amorphous indium zinc oxide with an atomic In:Zn ratio of 1:1, O atom (bonded to 1 In and 2 Zn at 1.86 to 2.07 Å), pristine, quenched model 7 by r2SCAN with semicore states (remark: such values missed their lab check; a learned potential made the glass) → quadrupole coupling C_Q of ¹⁷O 5.15 MHz
β-Ga2O3 (space group C2/m), Fe on Ga's site next to interstitial Li, charge +1, spin 5/2, on the Ga site with 6 O at a mean 2.00 Å, about C1 symmetry, nucleus: O with 2 Ga at 1.84 Å and 1 Fe at 1.95 Å, 1.95 Å from the atom with the most spin by HSE06 hybrid DFT → isotropic ¹⁷O hyperfine coupling a -15.8 MHz, axial ¹⁷O hyperfine coupling b (A∥ = a + 2b) -1.89 MHz, quadrupole coupling eQVzz/h of ¹⁷O 5.91 MHz, field-gradient asymmetry η 0.14, net spin on the atom (in its Voronoi cell) 0.114 electrons, net s spin on the atom (in its PAW sphere) 0.009 electrons
amorphous phase of In-Ga-Zn-O with 5:1:6 cation stoichiometry, In atom (bonded to 5 O; 3.82 Å from the defect) at an O vacancy with one H 3.7 Å away (charge -1; as H on metal; the missing O was bonded to 2 In and 2 Zn; the metals nearest to the vacant site are Zn at 1.8 Å, In at 2.0 Å, Zn at 2.3 Å, In at 2.7 Å and In at 3.4 Å) by HSE06 on r2SCAN geometries (remark: such values missed their lab check, which had only other elements; a learned potential made the glass; it may ionize in a larger cell; metals trap two of the electrons, and in HSE06 such forms are almost never as stable as charge +1) → quadrupole coupling C_Q of ¹¹⁵In 221 MHz
bare InP(110), etch step *PH2 + *PH → *P + PH3(g) (PH3 forming from PH2 and a neighbouring PH; once the site has reacted with 3 HCl), 1.47 nm² cell by rev-vdW-DF2//r2SCAN+rVV10 (remark: not checked against measurements; a better way to the gas may need less; a higher saddle may lie on the way; the initial surface may have a lower form; the reference surface relaxed to a lower form; the saddle covers only a later part of the step) → overall barrier (largest rise from any state to a later one, desorption included) 1.28 eV
polar orthorhombic (Pca21) HfO2 with Ca on 3.12% of the cation sites and Ta on 6.25% of the cation sites, stress-free, one quasi-random Hf29Ta2CaO64 cell, uniform polarization reversal through the tetragonal structure by r2SCAN meta-GGA (remark: not checked against measurements) → switching barrier 73.6 meV per formula unit, energy of the reversed state relative to the start, with the dopants left in place -4.1 meV per formula unit, spontaneous polarization (half the charge switched along c) 52.0 μC/cm²
gas-phase reaction Mo(CO)5(CNMe) → Mo(CO)5 + CNMe, CNMe: methyl isocyanide by a collision-limit estimate on PBE0-D3(BJ) (remark: not checked against measurements) → log10 of an upper bound on the high-pressure rate constant in s⁻¹ (200 °C) -2.9, log10 of an upper bound on the high-pressure rate constant in s⁻¹ (300 °C) 0.7, log10 of an upper bound on the high-pressure rate constant in s⁻¹ (400 °C) 3.3
reaction Ru(CH3C(O)CHC(CH2)O)(acac)(CO)2* → Ru(acac)(CO)2* + CH3C(O)CHC(CH2)O* on Al/Ru-terminated RuAl(110), acac: acetylacetonate by rev-vdW-DF2 (remark: this method missed its lab check; the barrier may be far too high, as the path may not begin at the reactant's lowest pose) → activation barrier from the adsorbed reactant 0.62 eV
a-Al2O3/bixbyite In2O3(001), Al atom (bonded to 4 O at 1.73 to 1.85 Å; 1.9 Å from the defect's centre; 0.9 Å into the amorphous Al2O3 from the interface) at an O vacancy (charge +2; 0.1 Å into the amorphous Al2O3 from the interface) in a stack by PBEsol ΔSCF on HSE06 geometries (remark: atoms' shifts narrowly missed their lab check; one small model of the interface; includes a wider rearrangement of the stack; the frozen core made Al's shifts 12% off in test molecules) → core-level Al 2p binding-energy shift (relative to the same atom without the defect) 0.75 eV, initial-state part of the Al 2p shift (relative to the same atom without the defect) 0.79 eV, final-state (screening) part of the Al 2p shift (relative to the same atom without the defect) -0.04 eV
substrate-free ZrO2 film 6 cation layers thick, cut parallel to the (001) plane of the monoclinic P21/c crystal, 1 Ti_Zr in a bare 2×1 cell of 54 Å², dopants in the first cation layer by one-shot HSE06 on r2SCAN+rVV10 orbitals and geometries (remark: not checked against measurements; the k-mesh can miss a band edge) → ionisation energy (face near the dopants) 8.77 eV, ionisation energy (far face) 8.86 eV, electron affinity (face near the dopants) 3.25 eV, electron affinity (far face) 3.34 eV, calculated band gap (counting any surface states) 5.53 eV
α-cristobalite SiO2(101) with 4.9 single silanols per nm², band of the O-H stretch of OH bonded to Si (2 modes per cell) at the reacting site after the step O-MoOCl3* + H → O-MoOCl2* + HCl (earlier: MoOCl4 binds at O-H and loses Cl as HCl), 1.6 nm² cell by DFT (PBEsol) (remark: not checked against measurements; the product may have lower forms) → infrared intensity (per cell, field normal to the surface) 16 km/mol
substitutional C on one Se site with an adjacent Se vacancy on the opposite side of free-standing monolayer 2H-MoSe2 by dielectric-dependent range-separated hybrid r2SCAN (remark: such values missed their lab check) → transition level above valence band (+1/0) 0.16 eV, transition level below conduction band (+1/0) 2.28 eV, transition level relative to the vacuum level (+1/0) -5.83 eV, transition level above valence band (0/-1) 1.75 eV, transition level below conduction band (0/-1) 0.69 eV, transition level relative to the vacuum level (0/-1) -4.24 eV
1st TS of In-As scission in InAs wet etching (etchant HF, water solvent, cluster model In(OH)2(H2O)-AsH2), no further explicit waters, etchant at 1 mol/L, a path on which the metal first binds the new group; at this point: 2 H transfers by B3LYP-D4/C-PCM → In-As distance (bond to the leaving group) 2.584 Å, magnitude of the imaginary frequency 572 cm-1
Ca-doped polar orthorhombic Hf0.75Zr0.25O2 (Pca2₁) with Ca on 6.25% of cation sites and charge-compensating vacancies on 3.12% of O sites, stress-free, Hf23Zr7Ca2O62 SQS supercell, one configuration by r2SCAN+rVV10 (remark: not checked against measurements) → lattice constant a 5.249 Å, lattice constant b 5.033 Å, lattice constant c 5.093 Å
ZrO2(-111) (monoclinic, hydroxylated, bridging OH at 4.5 nm⁻²), N atom (in C11H24HfN3; bonded to 2 C and Hf; N-C 1.43 to 1.44 Å, N-Hf 2.10 Å) of reacted HfCp(NMe2)3 (turned into C11H24HfN3 (with H from the slab, on O)), coverage 0.75 × 10¹⁴ cm⁻² by PBEsol ΔSCF on r2SCAN+rVV10 geometries (remark: not checked against measurements; other products may be lower) → core-level N 1s binding-energy shift (relative to N bonded to 2 C and Hf in gaseous HfCp(NMe2)3, a mean over 3 such atoms) -0.90 eV
hydroxylated monoclinic HfO2(-111), with 2.3 terminal OH and 2.3 bridging OH per nm², band of the Hf-O stretch of OH bonded to Ga and Hf (mixed with the Ga-O stretch of OH bonded to Ga and Hf; one mode per cell) at the reacting site after the step O-H* + GaEt3 → O-GaEt2* + C2H6, 1.3 nm² cell by DFT (PBEsol) (remark: such values missed their lab check in r2SCAN+rVV10; the product may have lower forms; less sure, as it couples to atoms that were held) → harmonic wavenumber 376 cm-1
single Mo adatom on Ta(110) with 0.25 ML Mn substituted into the top layer by transition-state theory on PBEsol (remark: not checked against measurements; the clean slab's structure differs between functionals; the added element's arrangement is assumed; the prefactor is assumed, and may be tenfold off) → rate per path of exchange with a surface atom (25 °C) 620000 s⁻¹, rate per path of exchange with a surface atom (100 °C) 1.4e+07 s⁻¹, rate per path of exchange with a surface atom (250 °C) 5.3e+08 s⁻¹, rate per path of exchange with a surface atom (400 °C) 3.8e+09 s⁻¹
hexagonal Ru (space group P6_3/mmc), vacancy-mediated Os diffusion, occupying the Ru lattice site, associated with a missing Ru atom by optB86b-vdW on r2SCAN geometries (remark: the same calculation in r2SCAN missed its lab check on differences between solutes) → activation energy of diffusion with equilibrium vacancies 5.51 eV, activation energy of diffusion at a fixed vacancy concentration 2.58 eV
zb Zn0.67Mg0.33O with 8.33% anion substitution by Se, stress-free, Zn32Mg16O44Se4 SQS supercell, one configuration by r2SCAN meta-GGA (remark: not checked against measurements) → energy relative to the wurtzite phase 26.7 meV per formula unit
Pd_5/Si(100)-p(2×2), clean, asymmetric dimers, no chemical reaction with the support by rev-vdW-DF2 (remark: the same calculation in r2SCAN+rVV10 missed its lab check; an atom lies within the surface; rests on an intact structure that is metastable against reacting with the surface; the flat form isn't level) → energy of the heaped or upright form less the flat-lying form 0.23 eV
zircon-type HfSiO4, H–B defect pair (H_{i}–B_{Si}), charge 0, atom: B with 3 O at 1.39 to 1.41 Å, part of the defect by HSE06 ΔSCF on r2SCAN geometries (remark: such values missed their lab check, which had only other elements) → core-level B 1s binding-energy shift (relative to B on Si's site at charge -1) 0.52 eV
tetragonal MoSi2 (space group I4/mmm), isolated [110] nanowire with a diameter of 2 nm, made, longitudinal transport at 300 K, one 106-atom Mo36Si70 unit per period by PBEsol on rescaled r2SCAN geometries (remark: not checked against measurements; functionals differ widely on its moments; its moments gain little, and may vanish with more k-points; the k-mesh may miscount a channel) → ballistic conductance (Fermi level shifted by -0.2 eV) 8.30 G₀, ballistic conductance (Fermi level shifted by -0.1 eV) 9.05 G₀, ballistic conductance (Fermi level shifted by +0.1 eV) 12.0 G₀, ballistic conductance (Fermi level shifted by +0.2 eV) 10.3 G₀
clean GaN(10-10) surface, ordered monolayer of the phosphonic acid C2H7O3P (R-PO(OH)2 → RPO3H* + H*, R = ethyl, H* on a surface anion), 2-molecule cell, 2.43 molecules/nm² by rev-vdW-DF2 (remark: not checked against measurements; protons moved, so the layer isn't quite the equation's product) → reaction energy per molecule (from the uncoated surface and the gas, negative if favourable) -5.20 eV, reaction energy per area (from the uncoated surface and the gas, negative if favourable) -12.7 eV/nm²
rutile TiO2, Au-on-Ti substitution, charge +1, atom: O with 2 Ti at 1.98 to 2.00 Å and 1 Au at 1.99 Å, 2.0 Å from the defect by r2SCAN meta-GGA → Bader charge of O (ground state) -1.00 e, change in the Bader charge of O (from the perfect crystal) 0.17 e
amorphous indium gallium oxide with an atomic In:Ga ratio of 2:1, In atom (with a share of the trapped electrons; neighbours O at 2.12, 2.23, 2.28 and 2.43 Å; nearest metal Ga at 2.96 Å; 1.72 Å from the defect) at an O vacancy (charge 0; the missing O was bonded to 2 In and 1 Ga; nearest metals In at 1.7 Å, Ga at 1.9 Å, In at 2.4 Å, In at 3.4 Å and In at 3.4 Å) by HSE06 on r2SCAN geometries (remark: such values missed their lab check, which had only other elements; a learned potential made the glass; it may ionize in a larger cell) → quadrupole coupling C_Q of ¹¹⁵In -310 MHz, field-gradient asymmetry η 0.42